crystal; case; functional; remark; result
Ti adatom on free-standing penta-PdSe2 monolayer; -; HSE06; not checked against measurements; binding energy of the free neutral atom to the sheet (positive if bound) 4.34 eV
the gas-phase dissociative ionization e⁻ + GeH2Br2 → GeHBr2⁺ + H + 2 e⁻; -; PBE0-D3(BJ)//ωB97X-D3(BJ); not checked against measurements; minimum energy thermochemically required for the reaction at 0 K 11.14 eV
aqueous [Al(HO2)3(H2O)3]; "octahedral, singlet, ligand bound by 3 O, protonated at O ×3; ligand, in any protonation state: peroxide"; ωB97M-V/SMD//B3LYP-D4 with no outer waters; -; "lowest Wiberg bond order from Al to the ligand's O 0.45; highest Wiberg bond order from Al to the ligand's O 0.48; minimum aluminum–water Wiberg bond index 0.32; highest Wiberg bond index (WBI) between Al and a coordinated water molecule 0.33"
amorphous HfO2 with 6.7 OH per nm²; MoO2Br2 adsorbed, 1.19 nm² cell; transition-state theory on r2SCAN+rVV10; "not checked against measurements; one patch of a glass that a learned potential made"; "Arrhenius activation energy of molecular desorption at 250 °C 1.90 eV; log10 of the pre-exponential factor for molecular desorption in s⁻¹ at 250 °C 18.4; common logarithm of k_des in s⁻¹ for the molecularly adsorbed species leaving intact at 150 °C -4.3; common logarithm of k_des in s⁻¹ for the molecularly adsorbed species leaving intact at 250 °C 0.1; common logarithm of k_des in s⁻¹ for the molecularly adsorbed species leaving intact at 350 °C 3.0; common logarithm of k_des in s⁻¹ for the molecularly adsorbed species leaving intact at 450 °C 5.1"
amorphous mixed oxide of indium, gallium and zinc in the atomic proportions 3:1:2; "O atom (neighbours Ga at 1.78 Å (which has 3 O), Zn at 2.00 Å (4 O), In at 2.11 Å (5 O); 2.96 Å from the defect) at an O vacancy (charge +1; the missing O was bonded to 1 In, 1 Ga and 2 Zn; nearest metals Ga at 1.9 Å, Zn at 2.0 Å, Zn at 2.4 Å, In at 2.6 Å and In at 3.4 Å)"; HSE06 on r2SCAN geometries; "not checked against measurements; a learned potential made the glass; this form is never the stable one in HSE06"; "¹⁷O a_iso -52.3 MHz; smallest-magnitude principal value of the ¹⁷O hyperfine tensor -36.7 MHz; ¹⁷O HFC tensor principal value of intermediate magnitude -37.5 MHz; ¹⁷O hyperfine coupling Azz (largest-magnitude principal value) -82.8 MHz"
clean (101)-oriented anatase-type TiO2 surface; "F atom (in F5Mo; bonded to Mo; F-Mo 1.81 Å; one of 2 alike) of reacted MoF6 (split into F5Mo (on O and Ti) and F (on Ti)), coverage 0.86 per nm²"; r2SCAN ΔSCF on r2SCAN+rVV10 geometries; "not checked against measurements; other products may be lower"; initial-state F 1s chemical shift referenced to Mo-bonded F in the free MoF6 molecule -0.33 eV
wurtzite GaN(0001) film sandwiched between N-terminated ZrN(111) electrodes under short-circuit conditions; 8 cation planes thick, rock-salt ZrN strained to fit the film, abrupt single-domain model; HSE06 band edges on the r2SCAN+rVV10 line-up; "this method missed its lab check; carriers spilled into the film in r2SCAN+rVV10, so barriers and fields reflect a pinned band edge, not the interface; in GaN, electron barriers came out too high and hole barriers too low"; "n-type Schottky barrier with polarisation pointing away from the interface -0.15 eV; Φn (P pointing toward the interface) 1.02 eV; Schottky barrier for holes ΦBp (P away from the contact) 3.39 eV; hole injection barrier at the electrode to which the polarization points 2.23 eV"
β-Si3N4 (0001) facet functionalized with NH2 at 6.0/nm² and NH at 6.0/nm²; "surface N atom (bonded to 2 H and Si, and to Ir of the adsorbate; 0.3 Å above the adsorbate-free surface's top heavy atom) beside the adsorbed product of the step N-H* + Ir(acac)3 → N-Ir(acac)2* + Hacac, coverage 0.67 per nm²"; HSE06 ΔSCF on r2SCAN+rVV10 geometries; "its lab check passed, but had no case like this; the product may have lower forms"; "N 1s BE (vs. E_vac of the adsorbate-free surface, one-point calibration to experiment) 403.48 eV; N 1s chemical shift referenced to the substrate's own N 1s line 3.05 eV"
ZB InAs; Pb_In center; HSE06 + a hydrogenic model with r2SCAN's band mass; "spin-orbit coupling matters here, and is left out; this method missed its lab check"; "(0/+) level relative to the valence band maximum 0.43 eV; (0/+) level's depth below the conduction band minimum 0.00 eV"
bare (001) surface of C54-TiSi2; "surface Ti atom (bonded to 8 Si, and to C and Co of the adsorbate; level with the adsorbate-free surface's top heavy atom) beside reacted CoCp(CO)2 (split into C5H5Co (on Si and Ti), CO (on Ti) and CO (on Si and Ti)), coverage 0.64 per nm²"; r2SCAN on r2SCAN+rVV10 geometries; "the thin slab distorts; the surface is metastable, as it has a lower form; other products may be lower"; "Bader effective charge of titanium in the ground state 1.32 e; Ti Bader charge (core-hole state, incl. hole charge) 0.92 e"
Ru(acac)(CO)2* → Ru(CO)2* + acac* on Ru(0001); acac: acetylacetonate; r2SCAN+rVV10//rev-vdW-DF2; this method puts whole depositions too far uphill; energy of reaction with all species adsorbed separately 0.02 eV
gaseous HfF3(NH2); name: amidotrifluorohafnium; ωB97M-V//ωB97X-D3(BJ); -; "N 2p character of the orbital vacated on vertical ionization 87 %; Hf 5d character of the orbital vacated on vertical ionization 8 %; rms radius of the hole orbital for vertical ionization 1.2 Å"